DFT results

We ran MACE-MPA-0 (machine-learned potential) on SnGe5Se5Te (space group No. 10) and found that its incompressibility is 58 GPa.